Calculated properties

At the rVV10 level, orthorhombic Mo8 Nb1 Ta1 in Cmmm (remark: doubtful: it includes the strain energy of another functional's geometry) shows an energy of mixing from TaMo4 and NbMo4 in the I4/mmm structure of 0.121 meV/atom.